Simulation summary

| Formula | Space group | Theory | Remark | Result | experiment |
|---|---|---|---|---|---|
| silver magnesium gallium telluride (AgMg2GaTe4) | I-42m | HSE06 | - | theoretical least direct gap 2.18 eV | - |
| Sc(OH)3 | R-3 | HSE06 | - | theoretical least direct gap 7.23 eV; density 2.61 g/cm³; energy above competing phases 5 meV/atom | Sc(OH)3 (Im-3): density 2.65 g/cm³ |
| SbAsSe3 | P2_1/c | HSE06 | - | theoretical least direct gap 1.91 eV; theoretical band gap with spin-orbit coupling 1.67 eV | - |
| cadmium tin fluoride (CdSnF6) | R-3 | HSE06 | - | theoretical least direct gap 6.27 eV; theoretical band gap with spin-orbit coupling 6.26 eV | - |
| Cd2ZnSe2S | Cmc2_1 | HSE06 | - | theoretical least direct gap 1.98 eV | - |
| LaMg2PN4 | I-42m | HSE06 | - | theoretical least direct gap 3.89 eV | - |
| La2MgZrO6 | P21/c | HSE06 | - | theoretical least direct gap 5.98 eV; density 6.16 g/cm³; energy above competing phases 17 meV/atom | - |
| potassium sodium indium arsenide (K2NaInAs2) | Ibam | HSEsol | - | theoretical least direct gap 1.35 eV; density 3.54 g/cm³; energy above competing phases 6 meV/atom | K2NaInAs2 (orthorhombic): density 3.461 g/cm³ (calculated from X-ray cell) |
| Pr2Zr3O8Br2 | Pbcn | HSE06 | 4f levels left out | theoretical least direct gap 5.15 eV; theoretical band gap with spin-orbit coupling 5.03 eV | - |
| strontium zinc oxide (SrZn2O3) | Pmn2_1 | HSE06 | - | theoretical least direct gap 3.25 eV; density 5.31 g/cm³; energy above competing phases 62 meV/atom | - |
| rubidium uranium chloride (RbUCl6) | R-3 | HSE06 | - | theoretical least direct gap 3.73 eV; theoretical band gap with spin-orbit coupling 3.49 eV | - |
| zinc-blende CdSe | F-43m | r²SCAN | - | theoretical least direct gap 1.04 eV | band gap 1.7 eV (zincblende, 300 K) |
| InGaTe3 | Cc | HSE06 | - | theoretical least direct gap 1.43 eV | - |
| calcium zinc oxide (CaZn2O3) | Immm | HSE06 | - | theoretical least direct gap 3.63 eV | - |
| silver magnesium indium telluride (AgMg2InTe4) | I-42m | HSE06 | - | theoretical least direct gap 2.03 eV; theoretical band gap with spin-orbit coupling 1.77 eV; density 4.77 g/cm³; energy above competing phases 5 meV/atom | - |
| rubidium titanium oxide (Rb2Ti4O9) | C2/m | HSE06 | - | theoretical least direct gap 4.87 eV; theoretical band gap with spin-orbit coupling 4.79 eV | - |
| yttrium scandium nitride (YSc2N3) | P-3m1 | HSE06 | - | theoretical least direct gap 1.76 eV; density 4.94 g/cm³; energy above competing phases 54 meV/atom | - |
| MgZrF6 | Fm-3m | HSE06 | - | theoretical least direct gap 9.15 eV | - |
| calcium vanadium oxide (Ca3V2O8) | C2/m | HSE06 | - | theoretical least direct gap 5.33 eV; density 3.41 g/cm³; energy above competing phases 10 meV/atom | Ca3V2O8 (II, trigonal, R3c): density 3.172 g/cm³; Ca3V2O8 (R3c): optical gap 3.5 eV (fundamental absorption boundary, optical absorption) |
| cesium molybdenum sulfide (Cs2MoS4) | Pnma | HSE06 | - | theoretical least direct gap 2.59 eV; theoretical band gap with spin-orbit coupling 2.59 eV | - |
| beta-SnB4O7 | - | HSE06 | - | theoretical least direct gap 5.45 eV | - |
| ScSbSe3 | R3m | HSE06 | - | theoretical least direct gap 1.27 eV; theoretical band gap with spin-orbit coupling 1.02 eV | - |
| Sc2GeTe4 | R-3m | HSE06 | - | theoretical least direct gap 1.44 eV; theoretical band gap with spin-orbit coupling 0.96 eV | - |
| indium tin oxide (In10Sn2O19) | Cmc2_1 | HSE06 | - | theoretical least direct gap 2.49 eV; theoretical band gap with spin-orbit coupling 2.49 eV; density 5.80 g/cm³; energy above competing phases 142 meV/atom | - |
| barium hafnium oxide (Ba4Hf3O10) | I4/mmm | HSE06 | - | theoretical least direct gap 5.29 eV; density 7.88 g/cm³; energy above competing phases 0 meV/atom | - |
| zinc-blende BeO | - | HSE06 | - | theoretical least direct gap 9.60 eV; density 3.06 g/cm³; energy above competing phases 8 meV/atom | BeO (P63mc): band gap 10.5 eV (300 K, average over anisotropy), density 3.01 g/cm³ (theoretical density) |
| lanthanum scandium oxide (La3ScO6) | R-3 | HSE06 | - | theoretical least direct gap 5.67 eV | - |
| strontium magnesium fluoride (SrMg2F6) | P-31m | HSE06 | - | theoretical least direct gap 9.48 eV | - |
| Li3BN2 | P21/c | HSE06 | - | theoretical least direct gap 4.84 eV; density 1.78 g/cm³; energy above competing phases -170 meV/atom | density 1.74 g/cm³ (β, monoclinic, experimental density) |
| silver indium gallium sulfide (Ag2InGaS4) | I-4 | HSE06 | - | theoretical least direct gap 1.83 eV; theoretical band gap with spin-orbit coupling 1.82 eV | - |
| lanthanum zinc oxide (La2ZnO4) | P4_2/ncm | HSE06 | - | theoretical least direct gap 3.10 eV | - |
| SrSbF5 | Pbcm | HSE06 | - | theoretical least direct gap 6.32 eV; theoretical band gap with spin-orbit coupling 6.16 eV | - |